Simulation summary

[G0W0@ωB97X-D3(BJ)//ωB97X-D3(BJ)] gaseous ZnEt2(OMe2), name: (dimethyl ether)diethylzinc (remark: not checked against measurements): binding energy of occupied level 2 (counted from the highest, with levels of like energy grouped) = 9.7 eV, binding energy of occupied level 3 (counted from the highest, with levels of like energy grouped) = 11.0 eV, binding energy of occupied level 4 (counted from the highest, with levels of like energy grouped) = 11.8 eV, binding energy of occupied level 5 (counted from the highest, with levels of like energy grouped) = 12.1 eV, binding energy of occupied level 6 (counted from the highest, with levels of like energy grouped) = 12.2 eV, binding energy of occupied level 7 (counted from the highest, with levels of like energy grouped) = 12.9 eV